Calculations on the (11-20) surface of TlBiSeTe (R3m) (4.4 Å film) with optB88-vdW (remark: doubtful: it includes the strain energy of another functional's geometry) yield a surface formation energy of 0.36 J/m2.